Simulation summary

r2SCAN predicts that Th3CrLu2O12 (space group No. 111) has a shear modulus of 59 GPa and a Young's modulus of 158 GPa.

DD-r2SCANH with spin-orbit coupling gives NbOCl2 (space group No. 5) an excess of the least direct gap over the band gap by DD-r2SCANH of 0.09 eV.

r2SCAN gives ordered ScSe0.75S0.25 (space group No. 164) a net moment of 0.0 μB per atom.

r2SCAN predicts that pyrochlore-type WO3 has a shear modulus of 111 GPa and a Young's modulus of 262 GPa.

r2SCAN predicts that Ca4Ba3Li (space group No. 166) has a shear modulus of 5 GPa and a Young's modulus of 13 GPa.

r2SCAN predicts that Zn9Ga4Te11 (space group Pm) has a shear modulus of 25 GPa and a Young's modulus of 64 GPa.

r2SCAN+DMFT at 600 K with a fixed double counting gives Mn3LiGe2Te6 (space group No. 166) (double counting: fixed, bands: r2scan, kelvin: 600) a resistivity's change with a tenth of the assumed scattering rate of 10 %, a paramagnet's power factor at 600 K by DMFT of 4.4 μW/(cm K²) and a paramagnet's electronic thermal conductivity at 600 K by DMFT of 3.3 W/(m K).

r2SCAN predicts that GeOS (space group No. 24) has a density of 3.32 g/cm³, an energy above competing phases of 95 meV/atom and a cohesive energy of 4.24 eV/atom.

r2SCAN gives Fe2CoTe3 (space group No. 59) a density of 5.87 g/cm³, an energy above competing phases of 49 meV/atom and a cohesive energy of 3.58 eV/atom.

r2SCAN+rVV10 predicts that PbRb2Cl2F2 (space group No. 62) has a shear modulus of 9.1 GPa and a Young's modulus of 23.9 GPa.

Boltzmann equation in PET-MAD, on a structure that the potential relaxed and DFT didn't gives Zn2AlO2N (space group Cmc21) (temperature: 300, grain: 20) a share of the lattice thermal conductivity that is tunnelling between modes at 300 K by the Boltzmann equation in a learned potential of 0.65 %, a share of the heat-carrying phonons' scattering that is by four-phonon collisions at 300 K by the Boltzmann equation in a learned potential of 6.1 %, a free path beyond which half of the heat is carried at 300 K by the Boltzmann equation in a learned potential of 185.8 nm, a lattice thermal conductivity along a at 300 K by the Boltzmann equation in a learned potential of 23.12 W/(m K), a lattice thermal conductivity along b at 300 K by the Boltzmann equation in a learned potential of 28.63 W/(m K) and a lattice thermal conductivity along c at 300 K by the Boltzmann equation in a learned potential of 27.79 W/(m K).

r2SCAN gives Ta7Nb11Te24 (space group Pm) a root-mean-square Fermi velocity of 2.52 10⁵ m/s, a plasma frequency along a of 0.47 eV, a plasma frequency along b of 2.94 eV, a plasma frequency along c of 0.45 eV and a ratio of the highest to the middle plasma frequency in r2SCAN of 6.2.

r2SCAN predicts that K3BSe3 (space group P63/m) has a volume of 33 Å³ per atom.

PBEsol gives Be3Re (111) (space group No. 221) a work function of 5.4 eV.

r2SCAN predicts that Ir6CaSi4 (space group No. 187) has a volume of 15 Å³ per atom.

r2SCAN+rVV10 gives CdPbTe2 (space group No. 113) a volume of 33 Å³ per atom.

r2SCAN+rVV10 gives ordered Cd0.25Zn0.75In (space group No. 139) an energy of formation of 0.1 eV per atom.

r2SCAN+D4 gives NbSi2P4 (space group No. 160) a shear modulus of 37 GPa and a Young's modulus of 89 GPa.

r2SCAN gives YCaH4 (space group No. 123) (spin-orbit: if heavy) a resistivity at 300 K of a square wire 8 nm wide in r2SCAN, with any correction for spin-orbit coupling of 39.4 μΩ cm.

HSE06, on the structure from r2SCAN predicts that ScGd3O6 (space group No. 36) has an electronic permittivity of 3.96.

r2SCAN+U predicts that O1-CoO2 (space group No. 164) has a net moment of 0.0 μB per atom.

HSE06 predicts that Sb2TeO8 (space group No. 14) has a calculated band gap of 2.4 eV.

PBEsol gives Ga2NbTi8SbH3 (201) (space group No. 123) a surface energy of 2.0 J/m².

r2SCAN gives hexagonal antiperovskite BiBa3N (temperature: 300) a lattice thermal conductivity along c at 300 K by the Boltzmann equation in r2SCAN of 2.31 W/(m K).

r2SCAN gives Sn5O9 (space group No. 10) a net moment of 0.0 μB per atom.

r2SCAN gives In2BaO4 (110) (space group No. 33) a surface energy of 0.7 J/m².

AMSET (r2SCAN's bands fitted to HSE06's, with spin-orbit coupling) predicts that InSbO4 (space group No. 14) (temperature: 300, bands: hse06, carriers: electrons, doping: 19) has a Seebeck coefficient with 10¹⁹ electrons per cm³ at 300 K by AMSET of -115 μV/K, a peak power factor with electrons at 300 K by AMSET of 3.5 μW/(cm K²), a peak power factor with electrons at 300 K by AMSET along the best axis of 4.0 μW/(cm K²), a ratio of the best axis's peak power factor with electrons at 300 K by AMSET to the worst axis's at that doping of 1.2 and a peak figure of merit with electrons at 300 K for an assumed lattice of 0.09.

DD-RSH-CAM with spin-orbit coupling gives Be8BAsSe2S6 (space group P3m1) a calculated band gap of 2.8 eV.

r2SCAN gives Sr4HfO6 (space group R-3c) a shear modulus of 52 GPa and a Young's modulus of 132 GPa.

r2SCAN+U gives RhAu2FeO4 (space group No. 166) a bulk modulus of 176 GPa.

HSE06 predicts that Al2ReSi (space group No. 136) has a calculated least direct gap of 1.07 eV.

r2SCAN predicts that Ru6Ti6AsP5 (space group No. 189) has a density of 7.46 g/cm³, an energy above competing phases of 24 meV/atom, a cohesive energy of 5.80 eV/atom and a states at Fermi level of 0.86 per eV per atom.